Calculated properties

CeRhCu (space group No. 62); the free ion's multiplets; effective paramagnetic moment μ_eff of the isolated f-electron ion at 300 K: 2.6 Bohr magnetons
CsAlTiO4 (space group No. 216); DFT (PBEsol); cell volume per atom: 20 Å3/atom
Ga3MoO6 (space group No. 11); r2SCAN+U; ρ: 5.93 g/cc; energy relative to competing phases: 2 meV per atom
CsLiF2 (space group Ima2); DFT (r2SCAN); calculated band gap Eg: 7.2 eV
(C4H8S2)(Br2) (space group No. 2); r2SCAN+D4; ρ: 2.21 g/cc
Ba3Gd2Th5As10 (space group No. 166); r2SCAN+rVV10 (remark: the magnetic order is undecided); maximum local magnetic moment: 7.05 Bohr magnetons; net magnetization: 0.28 T; magnitude of the spin polarisation of the Fermi-level density of states: 1 %; energy change from FM to the most stable non-FM ordering: 0.0 meV per magnetic atom
Ca3ScAs3 (space group R3c); a learned potential, on a structure that the potential relaxed and DFT didn't; volume of the MLFF-optimized structure without DFT optimization: 23.51 Å3/atom; formation energy from a machine-learning potential on its own relaxed structure without DFT relaxation: -1.366 eV atom⁻¹; machine-learned force field energy above the hull of competing phases (MLFF-optimised geometry, not optimised by DFT): 4 meV per atom
ilmenite FeTiO3 (space group R-3); r2SCAN+rVV10; ρ: 4.95 g/cc; energy relative to competing phases: 23 meV per atom; cohesive energy: 6.27 eV atom⁻¹; vs experiment: density = 4.7 g/cm³ (ilmenite)
Fe3SbAs2O12 (space group No. 109); r2SCAN+U; cell volume per atom: 10 Å3/atom
U3Co13B2 (space group No. 191); DFT (r2SCAN); net spin moment: 0.4 Bohr magnetons per atom
Cs2Pt (cesium platinide) (space group No. 62); DFT (PBE); ρ: 6.07 g/cc; energy relative to competing phases: 8 meV per atom; cohesive energy: 2.36 eV atom⁻¹
PuPtAu (space group No. 74); DFT (PBE); net spin moment: 1.9 Bohr magnetons per atom
CsMgI3 (cesium magnesium iodide) (space group No. 194); r2SCAN+rVV10; G: 5 GPa; Young's modulus E: 13 GPa
Cs2Mn5O9 (space group No. 164); r2SCAN+U; cell volume per atom: 14 Å3/atom
Th(SeO3)2 (thorium selenite) (space group No. 15); DFT (r2SCAN); ρ: 5.54 g/cc; energy relative to competing phases: 17 meV per atom; cohesive energy: 5.07 eV atom⁻¹
Hf2TiNbTe2 (space group No. 99); r2SCAN+rVV10; cell volume per atom: 23 Å3/atom
niobium indium carbide MAX phase; DFT (r2SCAN); G: 104 GPa; Young's modulus E: 260 GPa
GdO2H (space group No. 166); DFT (PBE); net spin moment: 0.0 Bohr magnetons per atom
Ni2Mn3O8 (space group P-1); r2SCAN+U; net spin moment: 0.4 Bohr magnetons per atom
Ag3Al2Te4I (space group No. 119); HSE06 with spin-orbit coupling; HSE06 band-gap energy (SOC included): 1.29 eV; valence-band-edge spin splitting calculated with HSE06: 1 meV; Rashba spin-orbit coupling parameter at the top of the valence band in HSE06: 0.13 eV Å; CBM spin splitting (HSE06): 1 meV; HSE06 Rashba coefficient αR at the CBM: 0.16 eV Å; uniaxial spin fraction at the CB edge (HSE06): 50 %
SrCaCo2O5 (space group No. 47); r2SCAN linear response; spin-wave bandwidth (linear response): 198 meV; Weiss constant θ from linear-response Jij: -1118 K; spin-wave speed c from linear-response exchange parameters: 81.4 km/s
LiErS2 (space group R-3m); rev-vdW-DF2; formation energy per atom: -2.0 eV atom⁻¹
ZrMoBr2Cl6 (space group No. 3); r2SCANh; electronic band gap (r2SCANh hybrid meta-GGA): 1.50 eV; ΔEg (smallest vertical gap minus band gap, r²SCANh): 0.02 eV
CsBaCuC4 (space group No. 160); DFT (r2SCAN); ρ: 3.43 g/cc; energy relative to competing phases: 366 meV per atom; cohesive energy: 5.03 eV atom⁻¹
Mn6FeGe2 (space group P42/mnm); DFT (r2SCAN); maximum local magnetic moment: 3.50 Bohr magnetons; net magnetization: 0.00 T; magnitude of the spin polarisation of the Fermi-level density of states: 0.0 %; energy change from FM to the most stable non-FM ordering: -78 meV per magnetic atom
KMn2FeS4 (space group P2/c); DFT (r2SCAN); cell volume per atom: 26 Å3/atom
Na2BaPb (space group No. 225); r2SCAN+rVV10; cell volume per atom: 31 Å3/atom
ScHf2Hg2 (space group I4/mmm); DFT (r2SCAN); net spin moment: 0.1 Bohr magnetons per atom
LuBiWO6 (space group No. 9); hybrid DFT (HSE06); calculated direct gap Eg^dir: 4.03 eV; ρ: 9.24 g/cc; energy relative to competing phases: 21 meV per atom
Ca2ThF8 (space group No. 139); PBE0; cell volume per atom: 16 Å3/atom
Na2ZrS3 (space group No. 12); the RPA on the volume (on PBEsol's orbitals); volume in the random-phase approximation: 20.76 Å3/atom
Bi2ZnO6 (space group P42/mnm); r2SCAN+rVV10; cell volume per atom: 13 Å3/atom